{"formula": "4-layer stack of BN in Ab Bc Ab Bc stacking", "case": "sites lettered from the bottom, anions in capitals, in an applied vertical field D/ε0, positive upward, atoms held fixed", "xc": "HSE06 on r²SCAN+rVV10 geometries", "remark": "not checked against measurements", "calculated E_g at 0 V/nm [eV]": 5.678}